Computed values

Calculations on the reaction Rh(cod)(Cp)* → Rh(cyclo[CCHCHCHCH])(cod)* + H* on Rh(211) precovered with 7.9 NH per nm² (1.78 nm² cell, cod: 1,5-cyclooctadiene) with optB88-vdW//rev-vdW-DF2 (remark: the same calculation in rev-vdW-DF2 missed its lab check on clean surfaces' barriers) yield an E_TS − E_IS, with the adsorbed reactant as initial state of 1.02 eV and a TS energy vs. gas-phase reactant of -0.22 eV. With r²SCAN+rVV10//rev-vdW-DF2, we obtain for the splitting of an acac ligand from adsorbed Ir(acac)3, giving adsorbed Ir(acac)2 and co-adsorbed acac, on the iridium (111) surface precovered with 3.7 NH per square nanometre (1.61 nm² cell, acac: acetylacetonate) (remark: the same calculation in rev-vdW-DF2 missed its lab check on clean surfaces' barriers; the layer has a lower arrangement that the search missed; the search may have missed a lower arrangement of the layer) an E_TS − E_IS, with the adsorbed reactant as initial state of 1.66 eV. With rev-vdW-DF2, we obtain for the reaction Ni(CH2CHCH2)(Cp)* → Ni(CH2CHCH)(Cp)* + H* on Al/Ni-terminated NiAl(110) precovered with 22.4 Ni per nm² (simulation cell of 0.94 nm² in the surface plane) (remark: this method missed its lab check on clean surfaces' barriers; the surface itself rearranges; the program warned about an electronic state; an adsorbate's ring lies on the surface, and has nearly left its metal; an adsorbed state may be short-lived; the layer rearranges into a higher form than its reference, and a lower one may exist; only an estimate, as no saddle converged) an E_TS − E_IS, with the adsorbed reactant as initial state of 0.55 eV.